Simulation summary

pre-abstraction complex for IrCl(CO)3 + SiH3 → Ir(CO)3 + SiH3Cl (gas phase), spin multiplicity 2 by ωB97M-V//ωB97X-D3(BJ) (remark: not checked against measurements; strong spin-orbit coupling is left out) => ΔH_298 with respect to the isolated reactants -151.1 kJ mol⁻¹
the reactant complex of the gas-phase ligand exchange B(CH3)3 + SiH3N(CH3)2 → B(CH3)2(N(CH3)2) + SiH3CH3, singlet by PW6B95-D3(BJ)//ωB97X-D3(BJ) (remark: not checked against measurements) => ΔH_298 with respect to the isolated reactants -40.0 kJ mol⁻¹
the reactant complex of the gas-phase oxidative addition Rh(C2H4)Cp + PH3 → RhH(C2H4)(PH2)Cp, singlet by r²SCAN-D4//ωB97X-D3(BJ) (remark: not checked against measurements) => ΔH_298 with respect to the isolated reactants -178.9 kJ mol⁻¹
intermediate complex in the ligand exchange Ta(CH3)F4 + Al(CH3)3 → Ta(CH3)2F3 + Al(CH3)2F in the gas phase, in the singlet state, with the new bonds and those yet to be cleaved by PBE0-D3(BJ)//ωB97X-D3(BJ) (remark: not checked against measurements) => ΔH_298 with respect to the isolated reactants -81.2 kJ mol⁻¹
product complex of the vapor-phase ligand redistribution InF3 + SnCl4 → InClF2 + SnCl3F, S = 0 by PW6B95-D3(BJ)//ωB97X-D3(BJ) (remark: not checked against measurements) => ΔH_298 with respect to the isolated reactants -140.2 kJ mol⁻¹
the reactant complex of the gas-phase oxidative addition Ir(Me-amd)(CO)2 + HI → IrH(Me-amd)I(CO)2, singlet; Me-amd: N,N'-dimethylacetamidinate by ωB97M-V//ωB97X-D3(BJ) (remark: not checked against measurements) => ΔH_298 with respect to the isolated reactants -34.7 kJ mol⁻¹
reactant complex of the gas-phase ligand exchange TaH3Cp2 + AlCl3 → TaH2Cp2Cl + AlHCl2, S = 0 by ωB97M-V//ωB97X-D3(BJ) (remark: not checked against measurements) => ΔH_298 with respect to the isolated reactants -130.9 kJ mol⁻¹
the reactant complex of the gas-phase ligand exchange In(CH3)2F + Al(CH3)3 → In(CH3)3 + Al(CH3)2F, singlet by ωB97M-V//ωB97X-D3(BJ) (remark: not checked against measurements) => ΔH_298 with respect to the isolated reactants -38.3 kJ mol⁻¹
product complex of the vapor-phase ligand redistribution Ga(CH3)3 + BBr3 → Ga(CH3)2Br + BBr2CH3, S = 0 by PW6B95-D3(BJ)//ωB97X-D3(BJ) (remark: not checked against measurements) => ΔH_298 with respect to the isolated reactants -148.8 kJ mol⁻¹
reactant complex of the gas-phase abstraction Ir(Me-amd)(CO)2 + H → Ir(CH3NC(CH2)NCH3)(CO)2 + H2, doublet; Me-amd: N,N'-dimethylacetamidinate by PBE0-D3(BJ)//ωB97X-D3(BJ) (remark: not checked against measurements) => ΔH_298 with respect to the isolated reactants -137.4 kJ mol⁻¹
gas-phase adduct of IrH(PF3)3 with CH3OH preceding oxidative addition to form IrH2(CH3O)(PF3)3, S = 0 by r²SCAN-D4//ωB97X-D3(BJ) (remark: not checked against measurements; strong spin-orbit coupling is left out) => ΔH_298 with respect to the isolated reactants -39.5 kJ mol⁻¹
an intermediate of the gas-phase silylation Pt(CH3)2(cod) + SiH2Cl2 → Pt(SiHCl2)(CH3)(cod) + CH4, singlet, whose only reacting bonds are the old Pt-C and the new Pt-Si; cod: 1,5-cyclooctadiene by r²SCAN-D4//ωB97X-D3(BJ) (remark: not checked against measurements) => ΔH_298 with respect to the isolated reactants -18.4 kJ mol⁻¹
the product complex of the gas-phase abstraction Sc(N(CH3)2)3 + O → Sc(CH3NCH2)(N(CH3)2)2 + OH, triplet by ωB97M-V//ωB97X-D3(BJ) (remark: not checked against measurements) => ΔH_298 with respect to the isolated reactants -379.7 kJ mol⁻¹
pre-reactive complex of WO2Cl2 and HCOOH in their gas-phase addition to form WO(HCOO)(OH)Cl2, S = 0 by ωB97M-V//ωB97X-D3(BJ) (remark: not checked against measurements) => ΔH_298 with respect to the isolated reactants -63.1 kJ mol⁻¹
reactant complex of the gas-phase protolysis TiCpCl3 + HCOOH → Ti(HCOO)Cl3 + CpH, S = 0 by ωB97M-V//ωB97X-D3(BJ) (remark: not checked against measurements) => ΔH_298 with respect to the isolated reactants -30.7 kJ mol⁻¹
association complex formed by SnHCl3 and BH3 in the gas phase before they exchange ligands to yield SnH2Cl2 and BH2Cl, S = 0 by ωB97M-V//ωB97X-D3(BJ) (remark: not checked against measurements) => ΔH_298 with respect to the isolated reactants -39.9 kJ mol⁻¹